Computed values

Pd4Au5 in I4/mmm by DFT-r2SCAN => enthalpy of formation -0.1 eV per atom